Simulation summary

crystal & case & functional & remark & thermodynamic charge-state transition energy (+2/+1) measured from the valence band top of amorphous InGaZnO4 [eV] & thermodynamic charge-state transition energy (+1/0) measured from the valence band top of amorphous InGaZnO4 [eV] \\
\hline
defect complex of an oxygen vacancy and an added nitrogen atom near the a-SiO2/a-InGaZnO4 heterointerface & 1.2 Å into the amorphous InGaZnO4 from interface 2 & HISS & one site in one model; a metastable level in HSE06; includes a wider rearrangement of the stack; the same calculation in HSE06 missed its lab check & 2.01 & 1.61 \\